{"formula": "α-cristobalite SiO2(101) with 4.9 single Si-OH groups per nm²", "case": "reaction O-WCl4* + H2S → O-WCl3(SH)* + HCl (co-reactant's ligand exchange; following O-H* + WCl5 → O-WCl4* + HCl; the grafted W is bonded to one O and one OH of the surface), in-plane supercell area 1.63 nm²", "xc": "rev-vdW-DF2//r2SCAN+rVV10", "remark": "not checked against measurements", "adsorption energy before reaction, E(adsorbed) − E(separated) [eV]": -0.83, "reaction energy ΔE, separated reactants → separated products [eV]": 0.02, "reaction energy ΔE, separated reactants → separated products, at the most favorable site found [eV]": -0.13, "E_rxn with the gaseous product still adsorbed, relative to the separated reactants [eV]": -0.10, "ΔE_des of the gaseous product [eV]": 0.12}
{"formula": "zinc-blende ZnTe", "case": "P on the Te site, q = -1, n_def = 1 × 10²⁰ cm⁻³, no scattering by free carriers", "xc": "HSE06 (partly with r2SCAN force constants) + T-matrix and Boltzmann transport", "remark": "the same calculation in r2SCAN missed its lab check on dopants that give free carriers; the defect's scattering is probably a little low", "lattice contribution to thermal conductivity at 300 K including boundary scattering with Lb = 20 nm [W/mK]": 2.54, "lattice contribution to thermal conductivity at 300 K including boundary scattering with Lb = 100 nm [W/mK]": 5.13, "lattice contribution to thermal conductivity at 300 K including boundary scattering with Lb = 1000 nm [W/mK]": 9.99}
{"formula": "dissociation of adsorbed Si3H8 into adsorbed SiH3SiH2 and SiH3 on Si-terminated Mo3Si(110) with 5.9 preadsorbed I atoms per nm²", "case": "slab cell with a surface area of 1.35 nm²", "xc": "harmonic transition-state theory on optB88-vdW//rev-vdW-DF2", "remark": "the same calculation in rev-vdW-DF2 missed its lab check on clean surfaces' barriers; the layer rearranges into a higher form than its reference, and a lower one may exist; no saddle, and the path may rise further", "log10(sr) at 300 °C, with sr the reactive sticking coefficient without blocking by the layer": -17.7}
{"formula": "reaction Ru(CH3CH(CH2)CH3)Cl3* → Ru(CH3C(CH2)CH3)Cl3* + H* on Al/Ru-terminated RuAl(110)", "xc": "harmonic transition-state theory on r2SCAN+rVV10//rev-vdW-DF2", "remark": "the same calculation in rev-vdW-DF2 missed its lab check on barriers; close to its periodic image, so may depend on the cell's size; the slab's lower magnetic state isn't used", "log10 of the forward rate coefficient in s⁻¹ at 200 °C": 7.8, "log10 of the forward rate coefficient in s⁻¹ at 300 °C": 8.7, "log10 of the forward rate coefficient in s⁻¹ at 400 °C": 9.3, "log₁₀(k_−1/s⁻¹), reverse step, per site with θ = 1 for each reacting adsorbate, T = 300 °C": 5.6}
{"formula": "extra Ni atom in borophosphosilicate glass with 3 B and 2 P per 14 Si", "case": "q = 0, mean over supercells", "xc": "HSE06 on r2SCAN geometries", "remark": "not checked against measurements; the glass is a bond-switching model; an electronic state is unsure", "effective migration barrier over 10 Å, measured from the lowest site [eV]": 1.91}
{"formula": "bilayer of a-Al2O3 on top of a-InGaZnO4", "case": "O atom (bonded to 1 W at 1.82 Å, 1 Ga at 1.94 Å and 1 In at 2.40 Å; bonded to the added W; 2.5 Å into the amorphous InGaZnO4 from the interface) at W on Ga's site with added F (charge +2; at the interface) in a stack", "xc": "HSE06 ΔSCF", "remark": "atoms' shifts narrowly missed their lab check; one small model of the interface; includes a wider rearrangement of the stack; atoms move off their sites", "O 1s core-level shift relative to the same atom in the defect-free structure [eV]": 1.65}
{"formula": "amorphous GeSe", "case": "reaction Ge-Se + H2 → Ge-H + H-Se of one molecule with one Ge-Se bond, at one 2.52 Å bond picked as typical, with the attacked Ge bonded to 3 Se, and the leaving Se to 2 Ge at an angle of 109° to the bond, in the product", "xc": "r2SCAN+rVV10", "remark": "a learned potential made the glass; the attacked bond doesn't fully break", "atoms-in-molecules (AIM) charge on the Ge undergoing attack [e]": 0.68, "q_Bader(leaving Se) [e]": -0.21, "Bader charge of the molecule's attacking hydrogen [e]": -0.34, "Bader charge of the transferred hydrogen [e]": -0.05}
{"formula": "wurtzite GaN", "sg": "P63mc", "case": "F on N's site next to Li on Ga's site, charge 0, Cs symmetry, local vibrational mode: the 3rd highest of 6, mostly of atoms other than the defect's Li and F, in a phonon gap", "xc": "r²SCAN", "fraction of the mode's kinetic energy on one N atom 1.97 Å from the defect Li atom": 0.27, "fractional contribution to the mode's kinetic energy from the larger contributor of 2 nitrogen atoms 1.96 Å from the defect's lithium": 0.20, "kinetic energy distribution (KED) fraction for the more weakly contributing of 2 N atoms located 1.96 Å from the defect Li": 0.19, "kinetic energy distribution (KED) fraction for the Li atom in the defect": 0.03}
{"formula": "anatase titanium(IV) oxide", "case": "N-Y pair (N_O–Y_Ti), ground-state configuration in each charge state", "xc": "r²SCAN", "remark": "the pair may not be bound; its two charges lie on unlike sites or axes; not checked against measurements", "(1+/2-) CTL above the VBM [eV]": 1.64, "rate of change with pressure of ET − EV for the (+1/-2) level [meV/GPa]": -7, "pressure coefficient of the depth of the (+1/-2) charge transition level below the conduction band edge [meV/GPa]": 3}
{"formula": "P on Si's site near the interface of Si4O5N2 on Si(001)", "case": "1.6 Å into the amorphous Si4O5N2 from interface 2, at a site bonded to 1 N + 3 O", "xc": "TASK", "remark": "one site in one model; shallow levels aren't counted", "stable charge state throughout the Si band gap [e]": 1}
{"formula": "Al7BN8", "sg": "Cm, monoclinic", "case": "Ni on the Al site, chemically ordered alloy, 4b site, 4 N neighbors, mean bond length 1.90 Å", "xc": "r2SCAN with HSE06 band edges", "remark": "this method missed its lab check on levels", "ZPL (e⁻ capture at q = 0) [eV]": 2.79, "relaxation energy E_rel (electron capture, initial charge 0) [eV]": 0.76, "mean phonon energy Eph for capture of an electron by the 0 charge state [meV]": 81, "classical barrier for nonradiative electron capture in the 0 charge state [eV]": 1.35, "full width at half maximum of the emission band at 300 K for electron capture at charge 0 [eV]": 0.61}
{"formula": "VP2", "sg": "C2/m", "case": "r2SCAN structure, axes b < c < a", "xc": "PBEsol + Boltzmann transport with a constant relaxation time", "remark": "the same calculation in r2SCAN missed its lab check on Hall coefficients for a constant mean free path; a component's sign depends on the scattering that is assumed", "direction-averaged ordinary low-field Hall coefficient RH at 295 K (negative for electrons) [×10⁻¹⁰ m³/C]": -23.6}